Simulation summary

With r2SCAN with semicore states, we obtain for a Zn atom (bonded to 4 O at 1.96 to 2.07 Å) in amorphous InGaZnO4 of low density (5.53 g/cm³) (defect-free, quenched sample 5) (remark: such values missed their lab check; a learned potential made the glass) a ⁶⁷Zn NMR quadrupolar coupling parameter C_Q of 43.0 MHz.